Simulation summary

crystal & symmetry & system & functional & remark & net magnetic moment μ [μ_B/atom] \\
\hline
SSeV & P3m1 & superlattice period 3 + 3 & HSE06+D3(BJ) & - & 0.4 \\
Co$_{8}$Cu$_{2}$NbTa & P$\bar{4}$m2 & superlattice period 1 + 1 & PBEsol & - & 0.4 \\
Mn2Ga2Se5 & - & sheet, two layers, parallel, Se over Ga & r2SCAN & - & 1.1 \\
CsHoS$_{2}$ & R$\bar{3}$m & - & PBEsol & not the ground state & 1.0 \\
wolframite-type MnMoO4 & P2/c & - & LDA & - & 0.8 \\
Cu$_{4}$GdSc & Pmma & superlattice period 1 + 1 & r2SCAN & - & 1.2 \\
CoFe$_{2}$Ni$_{4}$Pd & Pmma & superlattice period 2 + 2 & AM05 & - & 1.3 \\
Mn$_{2}$Ni$_{3}$Pt & P4/mmm & - & LDA & - & 1.3 \\
CoMnTi$_{2}$W$_{4}$ & P$\bar{4}$m2 & superlattice period 1 + 1 & PBEsol & - & 0.1 \\
GeMnMoTa & F$\bar{4}$3m & - & PBEsol & - & 0.5 \\
Hf8VMo & P2/m & 1 + 1 superlattice & HSE06 & - & 0.2 \\
Ag2AlFeCl6I2 & P1 & 1 + 1 superlattice & mTASK & - & 0.4 \\
PtSbTm & F$\bar{4}$3m & - & PBEsol+U & doubtful: the run may have ended in a false, metastable or unconverged electronic or spin state & 0.6 \\
Ag$_{2}$FeHfZn$_{2}$ & P$\bar{4}$m2 & superlattice period 2 + 2 & PBEsol & - & 0.3 \\
TaNbRu2Co2Al2 & P-4m2 & 1 + 1 superlattice & optB88-vdW & - & 0.2 \\
C$_{4}$CrHfTi$_{2}$ & Cm & - & MS-B86bl & - & 0.2 \\